Calculated properties

Q: What does r2SCAN on HSE06 geometries give for a nearest-neighbor O(N)–Al(Si) pair in sinoite (disilicon dinitride oxide) (charge -1, spin 1/2, about C1 symmetry, nucleus: N with 3 Si at 1.72 to 1.75 Å, 1.75 Å from the atom with the most spin) (remark: this charge is never the stable one)?
A: The quadrupole coupling eQVzz/h of ¹⁴N is -2.12 MHz and the net spin on the atom (in its Voronoi cell) is 0.061 electrons.

Task: estimate the r2SCAN on HSE06 geometries result for Zr on Al's site next to a vacancy of N in wurtzite AlN [P63mc] (charge 0, spin 1, about Cs symmetry, nucleus: N with 4 Al at 1.87 to 1.91 Å, 3.56 Å from the atom with the most spin, mean of 2 alike) (remark: the sign means little, as η is near 1).
Answer: quadrupole coupling eQVzz/h of ¹⁴N -0.14 MHz

Q: What does PBEsol on HSE06 geometries give for a nearest-neighbor Si(B)–B(N) pair in hexagonal boron nitride (at the measured lattice, charge 0, spin 1/2, about Cs symmetry, nucleus: N with 3 B at 1.43 to 1.46 Å, 2.54 Å from the atom with the most spin, mean of 2 alike) (remark: the sign means little, as η is near 1)?
A: The quadrupole coupling eQVzz/h of ¹⁴N is 0.64 MHz.

Task: estimate the r2SCAN on HSE06 geometries result for a nearest-neighbor Zn(Ga)–Sc(Ga) pair in gallium nitride (GaN) (charge 0, spin 1/2, about Cs symmetry, nucleus: N with 2 Ga at 1.91 Å, 1 Zn at 1.97 Å and 1 Sc at 2.06 Å, 3.25 Å from the atom with the most spin).
Answer: quadrupole coupling eQVzz/h of ¹⁴N -1.29 MHz and net spin on the atom (in its Voronoi cell) 0.078 electrons

Q: What does r2SCAN on HSE06 geometries give for a nearest-neighbor N(O)–La(Zr) pair in zircon-type ZrSiO4 (charge +1, spin 1/2, about C1 symmetry, nucleus: N with 1 O at 1.37 Å, 1 Si at 1.81 Å, 1 Zr at 2.26 Å and 1 La at 2.64 Å, part of the defect and with the most spin) (remark: a lower, rearranged state exists)?
A: The quadrupole coupling eQVzz/h of ¹⁴N is -6.58 MHz and the net spin on the atom (in its Voronoi cell) is 0.645 electrons.

Task: estimate the DD-PBE0 on HSE06 geometries result for the Pd(Si) defect in beta-silicon nitride (charge 0, spin 1, about C1 symmetry, nucleus: N with 2 Si at 1.69 Å and 1 Pd at 1.95 Å, 1.95 Å from the atom with the most spin) (remark: the ground state is unsure; the sign means little, as η is near 1).
Answer: quadrupole coupling eQVzz/h of ¹⁴N -2.15 MHz

Q: What does r2SCAN on HSE06 geometries give for a nearest-neighbor N(O)–N(O) pair in hexagonal lanthanum oxide (charge +3, spin 1/2, on the O site with 4 La at a mean 2.39 Å and the O site with 4 La at a mean 2.39 Å, about Ci symmetry, nucleus: N with 1 N at 1.18 Å and 4 La at 2.58 to 2.99 Å, part of the defect and with the most spin, mean of 2 alike)?
A: The quadrupole coupling eQVzz/h of ¹⁴N is 4.88 MHz and the net spin on the atom (in its Voronoi cell) is 0.401 electrons.

Q: What does r2SCAN on HSE06 geometries give for a nearest-neighbor N(O)–C(O) pair in baddeleyite (zirconia) (charge 0, spin 1/2, on the O site with 4 Zr at a mean 2.21 Å and the O site with 3 Zr at a mean 2.09 Å, about C1 symmetry, nucleus: N with 1 C at 1.41 Å and 3 Zr at 2.11 to 2.56 Å, part of the defect and with the most spin) (remark: this charge is never the stable one)?
A: The quadrupole coupling eQVzz/h of ¹⁴N is -2.64 MHz and the net spin on the atom (in its Voronoi cell) is 0.344 electrons.